DFT results

Calculations on monoclinic InSbTe4 (space group No. 12) with PET-OMAD-S (machine-learned potential) (remark: without LO-TO splitting) yield a maximum zone-center phonon frequency (no LO-TO splitting) of 157 cm^-1.